Relaxed structures from a DFT study of randomly placed interstitial O atoms in CoAl (Pm-3m); 6.1 per 100 lattice sites, begun with parallel moments

They can include metastable forms, forms that only their symmetry keeps from distorting, and reference structures, such as a clean host or a free molecule. Many lattices were held, and may come from another functional. Learned potentials proposed many of the starting structures, and made any amorphous part.

A periodic cell (106 Al, 106 Co and 13 O atoms), relaxed in PBEsol with the lattice free:
225
Lattice="-2.8934 5.7608 -11.3783 2.8848 -11.587 -5.7199 -14.386 -2.8776 -0.0192" pbc="T T T"
Al -7.205 -7.242 -15.715
Al -4.371 -7.208 -15.711
Al -7.246 -4.372 -15.712
Al -4.352 -4.359 -15.681
Al -13.024 -7.215 -15.568
Al -10.008 -7.226 -15.618
Al -1.517 -4.313 -15.601
Co -5.824 -2.912 -14.447
Co -11.497 -8.661 -14.271
Co -8.625 -8.671 -14.263
Co -8.642 -5.831 -14.261
Co -5.781 -5.821 -14.288
Co -8.716 -2.86 -14.333
Co -14.429 -5.781 -14.187
Co -11.509 -5.786 -14.171
Co -2.938 -5.797 -14.25
Co -0.027 -5.738 -14.223
Co -14.407 -2.945 -14.204
Co -11.535 -2.915 -14.229
Co -2.931 -2.93 -14.188
Al -10.073 -10.088 -12.862
Al -10.12 -7.283 -12.857
Al -7.194 -7.304 -12.858
Al -7.207 -4.549 -12.898
Al -15.797 -1.427 -12.862
Al -10.164 -1.36 -12.913
Al -7.33 -1.268 -12.866
Al -4.4 1.489 -12.902
Al -12.914 -10.058 -12.816
Al -12.947 -7.233 -12.815
Al -4.346 -7.246 -12.833
Al -1.473 -7.206 -12.786
Al -4.351 -4.463 -12.833
Al -12.935 -4.362 -12.787
Al -1.427 -4.407 -12.82
Al -10.07 -4.328 -12.809
Al -12.952 -1.452 -12.838
Al -4.376 -1.482 -12.836
Al -1.484 -1.494 -12.762
Al -7.202 1.474 -12.847
O -6.551 -2.892 -12.661
O -8.482 -4.275 -11.555
Co -2.94 0.249 -11.552
Co -5.792 0.05 -11.464
O -15.872 2.607 -11.529
Co -2.952 2.873 -11.472
Co -11.521 -8.68 -11.413
Co -8.662 -8.713 -11.432
Co -5.758 -8.712 -11.421
Co -2.907 -8.676 -11.398
Co -8.713 -6.147 -11.415
Co -5.784 -5.92 -11.401
Co -2.86 -5.893 -11.393
Co -14.361 -5.831 -11.397
Co -11.487 -5.815 -11.395
Co 0.045 -5.809 -11.387
Co -2.895 -3.319 -11.4
Co -14.342 -2.919 -11.429
Co -11.512 -2.868 -11.415
Co -8.913 -2.473 -11.353
Co -14.33 0.014 -11.427
Co -11.538 0.071 -11.448
Co -8.726 0.128 -11.445
Co -11.528 2.946 -11.422
Co -8.648 2.947 -11.44
Co -14.068 2.991 -11.37
Co -5.844 2.967 -11.437
Co 0.029 -8.607 -11.327
Co -5.471 -3.057 -11.133
O -2.778 -1.518 -10.982
Al -7.189 -10.116 -10.055
O -7.128 -2.851 -10.068
Al -15.545 -1.413 -10.062
Al -4.649 1.544 -10.057
Al -12.924 -10.122 -9.974
Al -10.106 -10.097 -10.05
Al -4.319 -10.136 -9.979
Al -7.244 -7.356 -9.982
Al -4.329 -7.357 -10.012
Al -12.909 -7.262 -9.973
Al -1.389 -7.282 -9.99
Al -7.326 -4.627 -10.047
Al -12.9 -4.351 -9.978
Al -1.314 -4.445 -9.976
Al -12.892 -1.412 -10.006
Al -4.404 -1.383 -10
Al -7.277 -1.086 -9.998
Al -15.757 1.54 -9.997
Al -12.906 1.478 -9.983
Al -10.105 1.537 -10.013
Al -7.295 1.561 -10.002
Al -4.467 4.408 -9.963
Al -1.487 -10.063 -9.946
Al -10.123 -7.294 -9.94
Al -4.3 -4.618 -9.899
Al -10.162 -4.352 -9.943
Al -1.257 -1.514 -9.929
Al -10.183 -1.286 -9.934
O -2.897 1.915 -9.692
Co -2.981 0.188 -9.044
Co -8.689 -11.565 -8.947
Co -11.476 -11.562 -8.559
Co -5.766 -11.556 -8.63
Co -11.494 -8.746 -8.552
Co -8.668 -8.737 -8.583
Co -5.811 -8.722 -8.565
O -4.345 -6.103 -8.598
Co -8.736 -5.819 -8.553
Co -5.686 -2.954 -8.562
Co -14.282 -2.844 -8.581
Co -11.505 -2.847 -8.551
Co -8.742 -2.827 -8.595
Co -14.355 0.102 -8.592
Co -11.524 0.101 -8.576
Co -5.806 0.069 -8.563
Co -2.853 -8.699 -8.543
Co 0.011 -8.679 -8.529
Co -14.283 -5.856 -8.544
Co -2.503 -5.878 -8.504
Co 0.089 -5.867 -8.525
Co -11.51 -5.83 -8.521
Co -6.171 -5.818 -8.493
Co -2.854 -3.365 -8.531
O -2.524 -1.527 -8.525
Co -8.679 0.103 -8.548
Co -8.669 2.926 -8.544
Co -5.84 2.974 -8.542
Co -2.884 3.35 -8.523
O -2.881 0.894 -7.305
Al -4.319 -10.129 -7.177
Al 1.391 -10.083 -7.158
Al -10.075 -4.321 -7.176
Al -4.465 -1.465 -7.214
Al -12.947 -1.344 -7.201
Al -10.055 -1.344 -7.187
Al -10.119 -13.074 -7.106
O -8.498 -11.366 -7.138
Al -12.916 -10.169 -7.114
Al -10.065 -10.171 -7.101
Al -7.148 -10.08 -7.136
Al -1.449 -10.125 -7.147
Al -12.937 -7.331 -7.147
Al -10.053 -7.33 -7.15
Al -7.3 -7.3 -7.1
Al -4.33 -7.295 -7.108
Al -1.379 -7.313 -7.075
Al -4.399 -4.421 -7.093
Al -1.309 -4.436 -7.082
Al -12.926 -4.329 -7.143
Al -7.297 -4.286 -7.12
Al -1.309 -1.497 -7.112
Al -7.227 -1.426 -7.142
Al -10.097 1.486 -7.13
Al -7.24 1.477 -7.131
Al -4.515 1.575 -7.123
Al -1.245 1.567 -7.145
O -2.951 -1.405 -6.175
Co -11.515 -2.512 -5.808
Co -11.54 0.08 -5.786
Co -11.507 -11.596 -5.686
Co -2.884 -11.55 -5.749
Co -5.743 -11.544 -5.726
Co -0.064 -11.525 -5.735
Co 2.494 -11.497 -5.695
Co -11.5 -8.76 -5.688
Co -8.649 -8.707 -5.654
Co -5.783 -8.679 -5.735
Co -2.888 -8.692 -5.73
Co -0.003 -8.694 -5.686
Co -11.496 -6.177 -5.729
Co -2.85 -5.855 -5.714
Co 0.038 -5.864 -5.668
Co -8.697 -5.786 -5.722
Co -5.833 -5.811 -5.742
Co -2.842 -3.221 -5.706
Co -8.697 -2.853 -5.732
Co -5.775 -2.897 -5.714
Co 0.013 -2.949 -5.686
Co -14.402 -2.838 -5.749
Co -8.623 0.046 -5.729
Co -5.784 0.04 -5.709
Co -14.389 0.075 -5.719
O -11.692 -4.342 -5.583
Co -2.848 0.352 -5.476
Co -8.66 -11.607 -5.326
Al -10.162 -4.366 -4.359
Al -7.249 -4.321 -4.354
Al -4.248 -1.368 -4.38
Al -10.084 -1.348 -4.381
Al -12.968 -7.3 -4.259
Al -10.056 -7.29 -4.256
Al -1.432 -7.254 -4.28
Al -7.241 -7.211 -4.306
Al -4.362 -7.204 -4.336
Al -4.307 -4.424 -4.334
Al -1.403 -4.403 -4.267
Al -13.022 -4.296 -4.256
Al -13.023 -1.424 -4.326
Al -7.202 -1.434 -4.312
Al -1.405 -1.422 -4.278
Al -10.111 -10.119 -4.22
Al -7.171 -10.099 -4.248
Al 1.432 -7.271 -4.238
Al -1.38 1.547 -4.212
Co -9.046 -2.861 -2.959
Co -5.385 -2.85 -2.977
Co -11.513 -5.827 -2.891
Co -2.891 -5.802 -2.876
Co -8.678 -5.725 -2.911
Co -5.812 -5.713 -2.929
Co -2.844 -2.86 -2.939
Co -0.005 -2.891 -2.88
Co -14.424 -2.844 -2.876
Co -11.568 -2.8 -2.891
Co -5.74 0.019 -2.885
Co -2.869 0.05 -2.881
Co -0.004 -5.82 -2.843
O -7.214 -2.721 -2.754
Al -12.943 -4.378 -1.543
Al -10.118 -4.332 -1.486
Al -7.229 -4.239 -1.505
Al -4.299 -1.357 -1.466
Al -1.488 -1.427 -1.48
Al -10.103 -1.311 -1.467
Al -7.211 -1.349 -1.435

A periodic cell (106 Al, 106 Co and 13 O atoms), relaxed in PBEsol with the lattice free:
225
Lattice="0.0095 -5.6888 11.5034 -8.6626 8.542 5.7489 -11.5691 -8.5486 -2.8931" pbc="T T T"
Al -13.028 -7.1 -1.581
Al -10.158 -7.082 -1.575
Co -11.62 -8.563 -0.418
Co -14.434 -5.701 -0.094
Co -11.597 -5.707 -0.131
Co -8.665 -5.636 -0.023
Co -8.711 -2.805 0.005
Co -5.768 -2.837 -0.022
Al -10.127 -7.158 1.059
Al -13.092 -7.169 1.281
Al -12.983 -4.272 1.302
Al -10.174 -4.287 1.345
Al -4.311 -4.344 1.322
Al -1.439 -1.459 1.268
Al -4.294 -1.396 1.323
O -11.278 -8.644 1.439
Al -15.819 -4.258 1.369
Al -7.22 -4.251 1.443
Al -12.98 -1.388 1.384
Al -10.166 -1.393 1.384
Al -7.203 -1.397 1.406
Al -4.313 1.399 1.414
Co -11.746 -5.824 2.507
Co -2.854 -2.871 2.494
Co -17.471 -0.381 2.746
O -10.012 -6.93 2.832
Co -14.371 -5.661 2.836
Co -17.669 -2.988 2.795
Co -14.083 -2.913 2.847
Co -11.577 -2.858 2.791
Co -9.026 -2.881 2.827
Co -5.349 -2.892 2.837
O -7.191 -2.736 2.784
O -15.886 -2.561 2.809
Co -14.426 0.009 2.823
Co -11.565 0.034 2.805
Co -2.816 -0.023 2.751
Co -11.567 -11.366 2.948
Co -8.63 -8.472 2.894
Co -8.498 -5.701 2.903
Co -5.742 -5.677 2.869
Co -8.685 -0.049 2.878
Co -5.674 -0.038 2.88
Co -8.626 2.792 2.871
Co -5.728 2.81 2.888
Co -11.701 -8.488 3.238
Al -7.177 1.311 4.237
Al -7.253 4.188 4.236
O -11.353 -5.5 4.294
Al -15.834 -4.268 4.309
Al -7.166 -4.269 4.337
O -2.618 -2.712 4.324
Al -18.835 -1.522 4.254
Al -10.24 -1.47 4.274
Al -7.168 -1.468 4.286
Al -4.137 -1.468 4.274
Al -15.862 -1.436 4.315
Al -12.97 -1.408 4.284
Al -1.306 -1.369 4.291
Al -15.887 1.398 4.321
Al -13.022 1.41 4.282
Al -10.155 1.356 4.257
Al -4.2 1.406 4.261
Al -13.021 4.294 4.293
Al -10.122 4.309 4.256
Al -13.005 -9.961 4.445
Al -10.116 -9.922 4.368
Al -13.102 -7.083 4.435
Al -7.173 -7.093 4.355
Al -12.946 -4.301 4.353
Al -4.275 -4.333 4.361
Al -10.057 -4.191 4.402
Al -10.171 -7.02 4.628
Co -11.558 5.681 5.649
Co -17.345 -2.862 5.692
Co -14.457 -2.843 5.707
Co -5.673 -2.849 5.727
Co -17.325 -0.07 5.655
Co -9.015 -0.098 5.688
Co -5.317 -0.091 5.695
Co -14.478 0.008 5.681
Co -11.622 -0.002 5.682
O -7.191 2.406 5.743
Co -11.571 2.831 5.684
Co -8.986 2.845 5.687
Co -14.498 2.871 5.703
Co -5.419 2.904 5.718
Co -8.691 5.618 5.673
Co -11.56 -11.365 5.785
Co -14.47 -8.512 5.839
Co -8.697 -8.456 5.767
Co -14.468 -5.665 5.811
Co -8.604 -5.657 5.818
Co -5.728 -5.703 5.782
Co -11.623 -2.854 5.828
Co -8.639 -2.826 5.755
Co -2.771 -0.011 5.805
Co -11.614 -8.465 5.855
O -7.166 0.088 5.876
Co -2.859 -2.879 6.141
Co -11.639 -5.642 6.161
Al -13.132 -1.395 7.1
Al -7.11 -1.4 7.141
Al -15.883 1.431 7.124
Al -13.052 1.467 7.11
Al -10.122 4.236 7.131
Al -13.02 -9.94 7.221
Al -10.173 -9.859 7.165
Al -15.941 -7.085 7.223
Al -7.216 -7.069 7.219
Al -10.052 -4.25 7.238
Al -7.121 -4.259 7.153
Al -15.906 -4.176 7.158
Al -18.72 -1.5 7.157
Al -10.13 -1.489 7.18
Al -15.93 -1.391 7.171
Al -10.147 1.426 7.182
Al -4.257 1.445 7.233
Al -7.263 4.208 7.191
Al -13.081 -7.101 7.299
Al -10.1 -7.056 7.311
Al -4.345 -7.087 7.251
Al -4.327 -4.3 7.253
Al -1.394 -4.294 7.255
Al -13.14 -4.236 7.254
Al -4.263 -1.425 7.294
Al -7.197 1.384 7.293
Co -11.606 -0.031 8.24
Co -8.681 5.679 8.544
Co -11.557 -11.34 8.574
Co -8.728 -10.993 8.574
Co -14.492 -8.529 8.642
Co -11.582 -8.499 8.642
Co -5.809 -8.507 8.627
Co -8.682 -8.443 8.636
Co -2.865 -5.687 8.644
Co -17.327 -5.287 8.638
Co -17.348 -2.751 8.647
Co -14.537 -2.781 8.649
Co -11.965 -2.759 8.617
Co -8.267 -2.83 8.599
Co -5.706 -2.849 8.641
Co -14.474 0.033 8.581
Co -8.677 -0.036 8.638
Co -8.699 2.845 8.617
Co -11.554 2.85 8.618
Co -5.765 2.887 8.622
Co -14.539 -5.654 8.676
Co -5.755 -5.686 8.653
Co -11.614 -5.65 8.704
Co -8.594 -5.645 8.662
O -10.12 -2.943 8.668
Co -2.855 -2.859 8.712
Co -5.71 0.001 8.654
Al -13.005 -9.941 10.007
Al -4.319 -7.124 10.032
Al -7.284 1.432 10.015
Al -7.275 4.331 10.038
Al -10.156 -9.887 10.063
Al -7.264 -9.846 10.111
Al -15.903 -7.111 10.069
Al -13.031 -7.074 10.058
Al -10.114 -7.056 10.062
Al -7.213 -7.1 10.077
Al -10.116 -4.262 10.095
Al -7.149 -4.283 10.101
Al -4.31 -4.277 10.071
Al -1.417 -4.264 10.059
Al -18.808 -4.199 10.092
Al -15.905 -4.175 10.121
Al -13.067 -4.231 10.113
Al -4.285 -1.468 10.071
Al -13.095 -1.385 10.132
Al -10.131 -1.427 10.067
Al -7.177 -1.415 10.07
Al -15.922 -1.348 10.073
O -11.769 0.042 10.067
Al -10.124 1.412 10.071
Al -13.018 1.463 10.053
Al -10.096 4.272 10.068
Co -11.576 -8.49 11.431
Co -2.875 -5.683 11.43
O -6.022 1.448 11.397
Co -14.417 -8.532 11.452
Co -17.368 -5.683 11.471
Co -14.469 -5.665 11.501
Co -11.574 -5.656 11.482
Co -8.635 -5.688 11.492
Co -5.746 -5.705 11.489
Co -8.618 -2.871 11.472
Co -5.736 -2.909 11.52
Co -17.364 -2.785 11.538
Co -11.568 -2.822 11.533
Co -2.874 -2.846 11.491
Co -5.7 -0.357 11.546
Co -8.676 -0.035 11.487
Co -14.463 0.053 11.544
Co -8.678 2.886 11.509
Co -14.505 -2.8 11.553
Co -11.531 2.844 11.551
Co -11.542 -0.012 11.889
Al -15.871 -7.119 12.812
Al -18.809 -4.258 12.884
Al -15.964 -4.306 12.926
Al -10.041 -4.302 12.878
Al -13.018 -4.247 12.924
Al -10.007 -1.447 12.913
Al -15.948 -1.282 12.874
Al -7.219 1.426 12.915
Al -7.177 -4.305 12.953
Al -7.21 -1.502 12.952
Al -4.278 -1.474 12.974
Al -13.059 -1.431 12.992
Al -10.055 1.448 12.956
Co -11.19 -2.862 14.302
Co -14.863 -2.735 14.321
Co -8.638 -0.02 14.314
Co -5.761 -0.035 14.332
Co -11.532 -0.003 14.388
Co -8.647 2.846 14.36
O -13.023 -2.841 14.486
O -17.283 -4.271 14.587
Al -7.285 1.353 15.702
Al -10.1 1.409 15.763
Co -8.652 2.835 17.143
